DFT results

- SiO2-covered Si3N4, added As atom (bonded to 1 N at 1.79 Å and 1 O at 1.83 Å with an angle of 101°; 0.1 Å into the amorphous Si3N4 from the interface) at a Si dangling bond (backed by two N and one O) with As in place of the Si (charge -1; spin moment 1 μB; 0.1 Å into the amorphous Si3N4 from the interface) in a stack: DFT-HSE06 (remark: one small model of the interface) ground-state As partial charge from intrinsic atomic orbitals 0.74 e
- GaAs, iridium incorporated on the gallium sublattice, charge 0, spin 1, about Cs symmetry, nucleus: Ga with 4 As at 2.45 to 2.46 Å, 4.01 Å from the atom with the most spin, mean of 2 alike: DFT-HSE06 (remark: the ground state is unsure; the isotropic part lacks core polarization) isotropic hf interaction constant a of ⁶⁹Ga 48.7 MHz, ⁶⁹Ga anisotropic hyperfine parameter b (A∥ = a + 2b) 2.94 MHz
- amorphous Ga-Zn oxide (Ga:Zn = 2:1), H that isn't a hydroxyl's at an O vacancy holding one H (charge 0; with one electron trapped on metals): HSE06 on r²SCAN geometries (remark: not checked against measurements; a learned potential made the glass; such forms are almost never the stable ones; some sites may ionize in a larger cell; some sites aren't minima in HSE06) average isotropic ¹H HFCC for 26 sites 52 MHz, lowest ¹H A_iso among 26 sites 1.0 MHz, isotropic ¹H HFCC (max. of 26 sites) 146 MHz, 1σ spread in A_iso(¹H) across 26 sites 50 MHz, isotropic ¹H hyperfine coupling, mean over the 3 sites where it's bonded to 1 Ga 28 MHz, isotropic ¹H hyperfine coupling, mean over the 9 sites where it's bonded to 2 Ga 66 MHz
- H12Si108 model of a-Si:H with 10% H, reaction Si-Si + HBr → Si-Br + H-Si of one molecule with one Si-Si bond, at one 2.43 Å bond picked for a low transition state, with the attacked Si bonded to 4 Si, and the leaving Si to 4 Si at angles of 94°, 104° and 126° to the bond, at the transition state: r²SCAN+rVV10 (remark: a learned potential made the glass) magnitude of the imaginary frequency with all other glass atoms fixed 635 1/cm, Si···Si separation between the attacked centre and the departing atom 2.67 Å, separation between the Si under attack and the incoming molecule's Br 3.14 Å, distance d(Br–H) between the molecule's Br and the H being transferred 1.92 Å, interatomic distance between the departing Si and the migrating H 1.85 Å